DFT results

Within DFT-r2SCAN, the (110) surface plane of KNa2P (Fm-3m, cubic) (10.1 Å thick) is found to have a surface formation energy of 0.41 J/m^2.

The (100) surface of KAuTe2 (P4/mbm) (4.0 Å film) was studied in revTPSS, where its electron affinity χ equals 3.89 eV.

The (11-20) surface of KPbP (P63mc) (6.2 Å film) was studied in DFT-HSE06, where its ionization potential (IP) equals 3.77 eV.

Li3Lu3Se5S (Cm) was studied in PET-MAD-S 1.6 (machine-learned potential), where its polycrystalline shear wave velocity equals 2.247 km s⁻¹ and its ΘD (elastic) equals 265.9 K.

FeCo3Ga2 (P4/mmm) was studied in PBEsol+SOC, where its magnetization M equals 0.86 Bohr magnetons per atom.

ordered PbS0.25Se0.75 (Imm2, orthorhombic) was studied in DFT-PBEsol, where its lattice parameter a equals 6.056 angstrom, its unit-cell edge length b equals 12.11 angstrom and its c-axis lattice parameter equals 6.057 angstrom.

Cd8SeS3Te4 (Pm) was studied in DFT-PBEsol, where its mass density equals 5.532 g/cc, its nearest-neighbor distance averaged over all atoms equals 2.634 angstrom, its lattice parameter a equals 7.568 angstrom, its unit-cell edge length b equals 4.384 angstrom, its c-axis lattice parameter equals 14.56 angstrom and its lattice angle β of the conventional cell equals 100.1 deg.

Within DFT-r2SCAN, Fe substituting for V in CaV2O5 (Pmmn) (1 in 8) (remark: not the ground state) is found to have a lattice parameter a of 3.566 angstrom, a unit-cell edge length b of 11.32 angstrom, a c-axis lattice parameter of 4.948 angstrom, a d_avg (doped site to nearest atom) of 1.770 angstrom and a change in average atomic volume of -0.082 %.